Calculated properties

DFT-r2SCAN run on CsCl-type ruthenium monosilicide (No. 221), Ga_Si, 1 in 16 finished: substitution energy = 0.13 eV